{"compound": "Ag5 Cu2", "space_group": "R3̄m", "system": "(112̄0) slab, 7.0-Å-thick slab", "method": "r2SCAN meta-GGA", "surface energy [J/m2]": 1.11}
{"compound": "Fe2 Ni2 Pd1 Pt1", "space_group": "P4/mmm", "system": "(110) slab, 11.1-Å-thick slab", "method": "DFT (PBEsol)", "surface energy [J/m2]": 2.25}
{"compound": "MgIrZn2", "space_group": "I-4m2", "system": "(100) surface, 7.5 Å film", "method": "TM", "remark": "doubtful: it includes the strain energy of another functional's geometry", "surface energy [J/m2]": 1.78}
{"compound": "Mg3 N2", "space_group": "R3̄c", "system": "(112̄0) slab, 10.8-Å-thick slab", "method": "BEEF-vdW", "remark": "doubtful: it includes the strain energy of another functional's geometry", "surface energy [J/m2]": 1.58}
{"compound": "Br5 Fr4 Rb1", "space_group": "Immm", "system": "(010) slab, 3.6-Å-thick slab", "method": "r2SCAN meta-GGA", "surface energy [J/m2]": 0.11}
{"compound": "Fe2Zr2CSi2", "space_group": "C2/m", "system": "(100) surface, 11.9 Å film", "method": "PET-OMat-S (machine-learned potential)", "surface energy [J/m2]": 2.70}
{"compound": "Mo1 Ni2 Zn1", "space_group": "P4/mmm", "system": "(110) slab, 9.3-Å-thick slab", "method": "PET-OMat-S (machine-learned potential)", "surface energy [J/m2]": 2.21}
{"compound": "Pd2 Sn3 Sr3", "space_group": "C2/m", "system": "(010) slab, 11.7-Å-thick slab", "method": "r2SCAN meta-GGA", "surface energy [J/m2]": 1.05}